NiGeO3 in R-3; DFT (r2SCAN); mass per unit volume 6.21 g cm⁻³; formation energy ΔE_cp relative to the most competing phases 28 meV atom⁻¹; E_coh per atom 4.98 eV/atom
Cs₃P₃O₂F₁₆ in P-1; r2SCAN+rVV10; mass per unit volume 3.79 g cm⁻³; formation energy ΔE_cp relative to the most competing phases 69 meV atom⁻¹